Computed values

Within GGA-PBEsol, the neutral point defect Si_B in BFe₂SiY (I4mm) (25-atom simulation cell, with respect to the elemental phases) (remark: doubtful: it relaxed to a cell whose proportions differ from the given one's by over 8%) is found to have a formation energy E_f of -0.76 eV.
Within r²SCAN, the neutral point defect V_Sr in GeO₅SrZr (C2/c) (32-atom simulation cell, with respect to the elemental phases) is found to have a formation energy E_f of 10.48 eV.
The neutral point defect Oᵢ in Pt₁₂SnY₃ (P4/mmm) (32-atom simulation cell, with respect to the elemental phases) was studied in GGA-PBEsol, where its formation energy E_f equals 0.67 eV.
Within GGA-PBEsol, the neutral point defect As_Al in ordered In₀.₇₅Al₀.₂₅As (P3m1) (32-atom simulation cell, with respect to the elemental phases) is found to have a formation energy E_f of 1.69 eV.